Simulation summary

SnC in P3m1 was studied in MS-PBEl, where its calculated smallest direct gap equals 0.785 eV. Within r2SCAN meta-GGA, Ba2WAuO6 in C2/m is found to have a density of 8.199 g/cm³, a mean distance to the nearest neighbour of 2.089 Å, a lattice constant a of 10.84 Å, a lattice constant b of 5.619 Å, a lattice constant c of 5.671 Å and a β of the conventional cell of 118.2 °. Within MACE-MPA-0+D3(BJ) (machine-learned potential), MnO$_{3}$Cl in Cmc2$_{1}$ (P = 2 GPa) is found to have a volume of 17.3 Å³/atom. Within r2SCAN meta-GGA, CuGaInO$_{4}$ in R3m is found to have an energy of formation of -1.55 eV/atom. Zn$_{3}$BeSe$_{4}$ in P$\bar{4}$3m (-3% uniaxial strain parallel to [001]) was studied in r2SCAN meta-GGA, where its hole mass (harmonic mean over directions) equals 0.377 m_e, its energy relative to the unstrained cell equals 3.559 meV/atom and its uniaxial stress, positive in tension equals -1.724 GPa. Cu$_{2}$Pd$_{3}$Mg in P$\bar{3}$m1 ((10$\bar{1}$0) plane strained biaxially by +3%) was studied in rSCAN (remark: doubtful: the k-mesh, or the interpolation on it, may be too coarse), where its density of states within about 0.2 eV of the Fermi level equals 0.211 states/eV per atom. ordered WS$_{1.5}$Se$_{0.5}$ in R3m was studied in GFN1-xTB (tight binding) (remark: doubtful: it relaxed to a cell whose proportions differ from the given one's by over 8%), where its volume equals 17.3 Å³/atom. Mg$_{2}$C$_{3}$ in Pnnm ((001) plane strained biaxially by -1%) was studied in GGA-PBEsol, where its calculated smallest direct gap equals 2.728 eV. Within B3PW91, ordered PbHgS$_{0.5}$Se$_{1.5}$ in Cm is found to have a calculated band gap of 0.89 eV. IrRu in P$\bar{3}$m1 ((0001) biaxial strain, ε$_{∥}$ = -3%, ε$_{⊥}$ = 0) was studied in SCAN (remark: doubtful: the average over energy may be far from the value at the Fermi level itself, and can even change the other way), where its density of states within about 0.2 eV of the Fermi level equals 0.753 states/eV per atom. CoCrGe in P$\bar{6}$2m was studied in PET-OMat-S (machine-learned potential), where its bulk modulus equals 142 GPa. ordered CsAl$_{0.5}$Ga$_{0.5}$C$_{2}$O$_{6}$ in P$\bar{1}$ (+1% uniaxial strain parallel to [100]) was studied in PET-OMat-S (machine-learned potential), where its volume equals 13.9 Å³/atom. Within HSE06 hybrid DFT, PbSnSSe in Pm is found to have a calculated smallest direct gap of 1.341 eV. Within GGA-PBEsol, Ga$_{2}$Ni$_{3}$IrMn$_{2}$ in P$\bar{4}$m2 is found to have an energy of formation of -0.30 eV/atom. CrGeAl$_{2}$ in I4/mmm (P = 5 GPa) was studied in BEEF-vdW, where its net moment equals 0.00 μB/atom. Zr3Mo5 in Im-3m was studied in GGA-PBEsol (remark: without LO-TO splitting), where its top optical phonon equals 234 cm-1. Tl2LiAlH6 in Fm-3m was studied in TASK, where its calculated smallest direct gap equals 2.889 eV. Pt$_{3}$NbS$_{8}$ in P$\bar{3}$m1 was studied in PBEsol+DMFT, where its largest lasting moment of a d shell in the paramagnet equals 0.232 μB, its largest instantaneous moment of a d shell equals 1.681 μB and its mass enhancement of the quasiparticles equals 1.158. Within GGA-PBEsol, Zr4CN in I-4m2 is found to have a volume of 16.5 Å³/atom. Pt$_{5}$Fe in P4/mmm was studied in r2SCAN meta-GGA (remark: doubtful), where its energy of formation equals -0.15 eV/atom. Within rev-vdW-DF2, MoV$_{2}$S$_{8}$ in Cmm2 (P = 0.5 GPa) is found to have a volume of 25.1 Å³/atom. Within r2SCAN meta-GGA, CrRuP in Pnma (at 7.5 GPa) is found to have a longest distance from P to its first shell of neighbours of 2.638 Å and a change in volume of -3.639 %. Within DFT-LDA, MoNb$_{2}$ZrS$_{8}$ in Imm2 (remark: doubtful: it includes the strain energy of another functional's geometry) is found to have an energy of formation of -1.28 eV/atom. Within GGA-PBEsol, Sc$_{2}$AsBi in P4/mmm is found to have an energy of formation of -0.97 eV/atom. FeBa$_{4}$ in Pm$\bar{3}$m was studied in DFT-LDA (remark: doubtful), where its shear modulus (Hill average) equals 8.46 GPa, its Young's modulus (Hill average) equals 22.10 GPa, its elastic constant C11 equals 25.91 GPa, its elastic constant C12 equals 15.66 GPa, its elastic constant C44 equals 11.83 GPa and its Poisson's ratio (Hill average) equals 0.307. B$_{2}$PAs in P3m1 ((0001) plane strained biaxially by -1.2%) was studied in HSE06@PBE, where its calculated smallest direct gap equals 3.330 eV. YLuCl2Br4 in C2 (+0.75% biaxial strain in the (001) plane) was studied in rev-vdW-DF2, where its calculated smallest direct gap equals 3.807 eV. Sn$_{3}$Se$_{4}$Te$_{2}$ in P3m1 was studied in DFT-LDA, where its density of states within about 0.2 eV of the Fermi level equals 0.499 states/eV per atom. Within r2SCAN meta-GGA, ordered Sn$_{0.5}$Ge$_{0.5}$Pb$_{4}$ in Imm2 is found to have an energy of formation of 0.18 eV/atom. Ni$_{2}$PdCoSi$_{4}$ in Pm ((001) plane strained biaxially by +3%) was studied in GFN1-xTB (tight binding), where its energy relative to the unstrained cell equals 12.03 meV/atom and its mean in-plane stress, positive in tension equals 4.463 GPa. IrCeCa$_{2}$ in Cmcm was studied in GGA-PBEsol, where its volume equals 29.0 Å³/atom. WMgZn$_{2}$O$_{6}$ in P2$_{1}$/c was studied in r2SCAN meta-GGA, where its energy of formation equals -2.17 eV/atom.